First-principles data

When the band of the symmetric Si-O stretch of O bonded to two Si (mixed with the Si-C stretch of CH2 bonded to C and Si; skeletal bend at Si bonded to C and three O; one mode per cell) at the reacting site after the step O-H* + Si(nPr)(OMe)3 → O-Si(nPr)(OMe)2* + MeOH on α-cristobalite SiO2(101) slab bearing 4.9 single silanols (≡Si-OH) per square nanometer of surface (1.6 nm² cell) is calculated with GGA-PBEsol (remark: such values missed their lab check in r2SCAN+rVV10; the product may have lower forms; less sure, as it couples to atoms that were held), the harmonic frequency ω is 737 cm^-1.